Simulation summary

| Compound | Case | Method | Remark | Result |
|---|---|---|---|---|
| electron-impact cracking of TaF(OH) gas to Ta(OH)⁺ + F + 2e⁻ | - | r2SCAN-D4//ωB97X-D3(BJ) | not checked against measurements; a ground state's spin is unsure | thermodynamic threshold energy at 0 K 13.63 eV |
| SiH3Me adsorbed on α-cristobalite SiO2(101) with 4.9 single silanols per nm² | non-dissociative adsorption, θ = 0.61 nm⁻² | HSE06-D3//r2SCAN+rVV10 | the same calculation in r2SCAN+rVV10 missed its lab check | Ead (negative values indicate attraction to the surface) -0.37 eV |
| free-standing ZrO2 slab (parent phase: polar orthorhombic Pca21, orientation: (101), cation layers: 4) | polar along c, added OH⁻/H⁺ ion pairs at 1 per 37 Å² cell, anion on the positive face and cation on the negative | HSE06 on r2SCAN+rVV10 geometries | this method missed its lab check; sensitive to the arrangement of H; the k-mesh can miss a band edge | ionization energy (IE) from the bulk VBM at the face with positive polarization charge 7.06 eV; depth of the bulk valence band maximum below the vacuum level of the negative polar face 7.24 eV |
| interstitial H in amorphous InGaZnO4 of low density (5.24 g/cm³) | charge -1, with H bonded to In at 1.75 Å, and 2.59 Å from the nearest O | r²SCAN | a learned potential made the glass; this method's wavenumbers just missed their lab check | highest-frequency H vibrational mode (harmonic) 1718 cm^-1; q_Bader(H) -0.36 e |
| OH-terminated amorphous HfO2 (6.7 OH nm⁻²) | reaction SnCl4 → SnCl3* + Cl*, supercell area of 1.19 nm² | optB88-vdW//r2SCAN+rVV10 | r2SCAN+rVV10 missed its lab check on barriers; one patch of a glass that a learned potential made | activation barrier from the adsorbed state 0.87 eV; transition-state energy referenced to the reactants at infinite separation -1.09 eV |
| gas-phase dissociative ionization e⁻ + AlMe(CF3) → Al(CF3)⁺ + CH3 + 2 e⁻ | - | CCSD(T)//ωB97X-D3(BJ) | not checked against measurements | thermodynamic threshold energy at 0 K 10.58 eV |
| antipolar orthorhombic (Pbca) ZrO2 with Y on 6.25% of the cation sites and compensating vacancies on 1.56% of the O sites | clamped to the polar phase's (001) plane at +3% biaxial strain, in its own lowest orientation, one quasi-random Zr30Y2O63 cell | HSE06 on r2SCAN+rVV10 geometries | not checked against measurements | computed band gap Eg (counting any defect levels) 4.96 eV |
| gaseous MoO3 | name: molybdenum trioxide | PBE0-D3(BJ)//ωB97X-D3(BJ) | not checked against measurements | vertical IE 11.37 eV; E(neutral) − E(anion) with both at the neutral equilibrium geometry 2.95 eV; adiabatic electron affinity EA_ad 3.14 eV; vertical electron detachment energy of the anion 3.37 eV |
| B-doped silica glass with B/Si = 4/15 (simulated as Si30B8O72) | one Ar atom, energetically preferred site in one glass model, centered 3.3 Å from the nearest atom of the unperturbed network, closest approach Ar–B at 3.33 Å, guest at rest | r2SCAN+rVV10 | the glass is a bond-switching model | argon partial charge from Bader analysis 0.00 e; Δr_max of the host atoms 0.06 Å; glass strain energy 0.00 eV |
| bare molybdenum(110) | reaction [C5H4N]* + Mo(CO)6 → [C5H4N]Mo(CO)5* + CO at a full inhibitor layer of pyridine (bound by pyridine → C5H4N* + ½ H2; 4.6 per nm²), supercell area of 1.54 nm² | rev-vdW-DF2//r2SCAN+rVV10 | not checked against measurements; a higher saddle may lie on the way; from a constrained structure, not a true saddle | transition-state energy referenced to the reactants at infinite separation 3.08 eV; activation barrier from the adsorbed state 3.44 eV |
| (110)-oriented silicon with hydrogen surface termination outside the reaction site | band of the umbrella of SiH3 bonded to Si (one mode per cell) at the reacting site after the step Si2H6(g) → Si2H5* + H* (at two bonded surface atoms (bare Si and bare Si)), simulation cell of 1.3 nm² | rev-vdW-DF2 | not checked against measurements; the product may have lower forms | infrared intensity I⊥ (per cell, field perpendicular to the surface plane) 30 km/mol |
| single gas-phase pair of neutral Co and Zn atoms | lowest-energy state found, μ > 0 for Zn(δ+) polarity | scalar-relativistic r2SCAN | - | dipole moment μ at an interatomic distance of 2 Å 0.03 D; dipole moment μ at an interatomic distance of 2.2 Å 0.14 D |
| amorphous phase of AlN | reaction Al-N + HCl → Al-Cl + H-N of one molecule with one Al-N bond, at one representative 1.9 Å Al–N bond, attacked Al coordinated by 4 N, leaving N by 4 Al at 112°, 116° and 121° to that bond | r2SCAN+rVV10 | a learned potential made the glass | computed Eg (Γ point, unreacted cell without the molecule) 2.92 eV |
| free-standing MoSi2N4 monolayer with In at the Si site | - | HSE06 | such values missed their lab check | transition level ε(0/−) measured from the VBM 0.48 eV; transition level ε(0/−) measured down from the CBM 1.80 eV; defect level ε(0/-1) with respect to the vacuum level -5.31 eV |
| self-trapped holes (a peroxide at charge +2) in amorphous In-Ga-Zn oxide (In:Ga:Zn = 3:1:1) | on atoms within a few Å of an O site at the top of the valence band, originally bonded to Zn at 1.98 Å, Ga at 2.01 Å, In at 2.14 Å, In at 2.27 Å | r²SCAN | a learned potential made the glass; not checked against measurements, and a related check on crystals missed; a single hole may be bound too weakly; one site in one model; the holes would rather be in the valence band | transition level ε(+/0) measured down from the CBM 1.13 eV; transition level ε(+/0) measured from the VBM -0.06 eV |
| reaction IrF6(g) + 3/2 SiHCl3(g) + 3/2 H2(g) → Ir(s) + 3/2 SiF4(g) + 9/2 HCl(g) | - | ωB97M(2) with measured sublimation enthalpies | the same calculation in ωB97M-V missed its lab check | enthalpy of reaction at 298 K -11.48 eV |
| single gas-phase pair of neutral Si and In atoms | lowest electronic state found, relative to the separated-atom limit | scalar-relativistic CCSD(T) | not checked against measurements | pair potential V(r) at r = 2.2 Å -1.359 eV |
| gas-phase dissociation AlCl3(NMe3)⁺ (in loosely held pieces) → AlCl3 + NMe3⁺ | - | ωB97M-V//ωB97X-D3(BJ) | not checked against measurements | D(0 K) 0.29 eV |
| polar orthorhombic (Pca21) Hf0.5Zr0.5O2 with Gd on 6.25% of the cation sites and compensating vacancies on 1.56% of the O sites | (001) film at -2% biaxial strain, one quasi-random Hf15Zr15Gd2O63 cell | r2SCAN+rVV10 | - | density 8.429 g/cm^3; effective phonon frequency of the polar modes 317 cm^-1 |
| Zn solute at the (11-23)[1-100] symmetrical tilt grain boundary in hcp Ru | areal solute density 1/0.83 nm⁻² | RPBE | the same calculation in r2SCAN missed its lab check | minimum segregation energy over all sites, relative to a substitutional site in bulk Ru (negative if bound) -0.90 eV |
| gas-phase dissociative ionization e⁻ + MoCp(allyl)(CO)2 → Mo(allyl)(CO)2 + Cp⁺ + 2 e⁻ | - | B2GP-PLYP-D3(BJ)//ωB97X-D3(BJ) | not checked against measurements; a ground state's spin is unsure | thermodynamic threshold energy at 0 K 13.37 eV |
| Ca-doped m-ZrO2 (P21/c), 3.12 cat% Ca, with 1.56% compensating O vacancies | epitaxial constraint: polar phase (001), biaxial strain -1%, orientation of lowest energy for this phase, 1 SQS, Zr31CaO63 | r²SCAN | not checked against measurements | average low-frequency dielectric constant at constant strain 19.4; clamped static out-of-plane κ for the long axis along the film normal and the 2-fold axis in the film plane 16.5; ⟨ε∞⟩ 4.81; lowest principal static dielectric constant at constant strain 16.1; middle eigenvalue of the static dielectric tensor at fixed strain 20.8; maximum principal value of the clamped static dielectric tensor (constant strain) 21.2 |
| the gas-phase reaction Nb(CH3)3Cl2 → Nb(CH3)3Cl + Cl | - | a collision-limit estimate on ωB97M(2)//PBE0-D3(BJ) with Lindemann falloff | not checked against measurements | log10(k_max / s⁻¹) at 300 °C in 100 Pa N2, with k_max an upper bound on the rate constant -15.9 |
| one Rh atom on free-standing pristine monolayer h-BN, at 6% biaxial tension | - | rev-vdW-DF2 on r2SCAN+rVV10 geometries | not checked against measurements | out-of-plane migration barrier through the layer from the landing site 3.47 eV |
| GaN (gallium(III) nitride) | F interstitial complexed with a H interstitial, charge +1, spin 1/2, about C1 symmetry, nucleus: Ga with 4 N at 1.92 to 1.95 Å, 4.38 Å from the atom with the most spin | HSE06 | a lower, rearranged state exists | ⁶⁹Ga nuclear quadrupole coupling eQV_zz/h 5.08 MHz; quadrupole asymmetry parameter 0.74; Voronoi atomic spin population ρ 0.003 electrons; local p-channel spin population (PAW-sphere projection) 0.003 electrons; atomic d spin population ρd (PAW sphere) 0.001 electrons |
| loss of F⁻ from AsO2F on gas-phase electron attachment to leave neutral AsO2 | - | ωB97M-V//ωB97X-D3(BJ) | not checked against measurements | thermodynamic threshold energy at 0 K 0.48 eV |
| P21/c ZrO2 co-doped with 6.25% Gd and 6.25% Ga on the cation sublattice, charge-compensated by vacancies on 3.12% of O sites | relaxed lattice parameters and positions (zero stress), one Zr28Gd2Ga2O62 SQS, no configurational averaging | HSE06 | not checked against measurements | shortest edge length of the pseudo-cubic unit cell 5.164 Å; bpc (apc ≤ bpc ≤ cpc) 5.193 Å; length of the longest pseudocubic cell edge 5.332 Å |
| gas-phase dissociation Ge(NHMe)4 → Ge(NHMe)3 + NHMe | - | PBE0-D3(BJ)//ωB97X-D3(BJ) | not checked against measurements | bond strength (BDE, 0 K) 3.23 eV |
| oxygen vacancy (V_O) in the vicinity of the Al2O3/Ge(001) interface | within the amorphous Al2O3 layer, 3.5 Å from its boundary with the upper (001) face of Ge (interface 1), bonded neighbors of the site: 3 Al | r²SCAN | one site in one model; shallow levels aren't counted; includes a wider rearrangement of the stack; a lower structure may be missing | equilibrium charge state for any Fermi level position in the Ge gap 2 e |
| amorphous In-Ga-Zn oxide (In:Ga:Zn = 1:1:2) | In atom (bonded to 5 O; 3.62 Å from the defect) at interstitial H (charge +1; as a hydroxyl; nearest metals Zn at 2.3 Å, Ga at 2.4 Å, Ga at 2.7 Å, Zn at 2.9 Å and Zn at 3.1 Å) | r²SCAN | not checked against measurements; a learned potential made the glass; includes a lasting rearrangement of the glass; without the cell's charged background, about 0.2 eV higher per unit of positive charge; with the core hole its sign may differ | In 1s binding energy shift without final-state effects, relative to the In average in the defect-free film 0.42 eV; initial-state In 1s core-level shift (CLS) from the same atom's binding energy in the pristine structure -0.05 eV |
| a shorted capacitor of wurtzite AlN (0001) between NiSi2(110) electrodes | 8 cation planes thick, fluorite-type NiSi2 strained to fit the film, abrupt single-domain model, planes counted from the interface that the polarization points away from | r2SCAN+rVV10 | not checked against measurements; an electrode reconstructed | DOS at the Fermi level in cation layer 1 0.0055 per eV per cation; DOS at the Fermi level in cation layer 2 0.00059 per eV per cation; DOS at the Fermi level in cation layer 3 5.6e-05 per eV per cation; DOS at the Fermi level in cation layer 4 8.8e-06 per eV per cation; DOS at the Fermi level in cation layer 5 3.7e-05 per eV per cation; DOS at the Fermi level in cation layer 6 0.00030 per eV per cation |
| gas-phase dissociation GaCl(OMe)⁻ → Ga(OMe) + Cl⁻ | - | ωB97M-V//ωB97X-D3(BJ) | not checked against measurements | D(0 K) 1.23 eV |